Simulation summary

ordered Hf0.5Zr0.25Ti0.25O2 (P-42m) was studied in hybrid DFT (HSE06) (remark: doubtful: it includes the strain energy of another functional's geometry), where its excess enthalpy over a mechanical mixture of Pban HfZrO4 and Pban HfTiO4 equals -9.220 meV per atom.